According to r2SCAN+rVV10, the etch step PF3(g) → F (on 1 Al) + PF2 (on 1 Al and 1 N) (PF3 breaking its P-F bond) on bare AlN(10-10) slab (0.93 nm² cell) has a highest occupied level of the slab (before the step, relative to vacuum) of -5.84 eV, a lowest unoccupied level of the slab (before the step, relative to vacuum) of -2.73 eV and a change in the cell's outward dipole (with the products adsorbed, from the surface before the step) of -0.33 e Å. According to r2SCAN with spin–orbit coupling, hcp Pb [P63/mmc] (remark: not checked against measurements; the lattice has imaginary phonons at 295 K in one or more functionals) has a Fermi surface area summed over both spins of 33.2 Å⁻², a mean Fermi velocity of 11.3 ×10⁵ m/s and a density of states at the Fermi level of 0.670 states/(eV atom). At the LAK + Landauer transport level, B solute at the Σ9 (221)[1-10] STGB in fcc Rh (interstitial, 4.62 solute atoms per nm²) (remark: the same calculation in r2SCAN missed its lab check on pure metals' clean boundaries; may not be converged) shows a specific resistance added to the clean boundary's of 0.072 fΩ m², a specific resistance of 0.469 fΩ m², a mean electron reflection probability of 51.7 % and a Landauer conductance per area of 1.101 ×10¹⁵ S/m². According to DFT-r2SCAN, an H atom (neighbours In at 1.86 Å (which has 5 O), In at 2.34 Å (5 O); nearest O at 2.67 and 2.82 Å) at an O vacancy holding one H (charge +1; as H on metal; the missing O was bonded to 3 In; nearest metals In at 2.3 Å, In at 2.7 Å, In at 2.8 Å, In at 2.8 Å and In at 3.6 Å) in non-crystalline In2O3 (remark: such values missed their lab check, which had only other elements; a learned potential made the glass) has a quadrupole coupling C_Q of ²H of 0.036 MHz and a field-gradient asymmetry η of 0.37.